DFT results

| Crystal | Symmetry | Functional | G-modulus [GPa] | Young's modulus [GPa] |
|---|---|---|---|---|
| orthorhombic PrNdF$_6$ (praseodymium neodymium fluoride) | No. 26 | r2SCAN | 51 | 134 |
| triclinic nickelous nitrate (Ni(NO$_3$)$_2$) | No. 2 | r2SCAN+U+rVV10 | 24 | 59 |
| triclinic Li$_2$InGaSi$_2$Te$_2$Se$_6$ | No. 1 | r2SCAN+rVV10 | 17 | 42 |
| orthorhombic Li$_2$MnTiO$_4$ (lithium manganese titanium oxide) | No. 74 | r2SCAN+U | 61 | 155 |
| orthorhombic AlGe$_2$Se$_6$ | No. 21 | r2SCAN+rVV10 | 13 | 34 |
| orthorhombic Zr$_2$TiGe$_6$ (zirconium titanium germanide) | No. 63 | r2SCAN | 79 | 193 |
| monoclinic Ba-Ca-Pt-In compound Ba$_2$Ca$_{13}$Pt$_6$In$_3$ | No. 12 | r2SCAN | 19 | 50 |
| trigonal Zn$_4$SeS$_3$ | No. 156 | r2SCAN+rVV10 | 33 | 87 |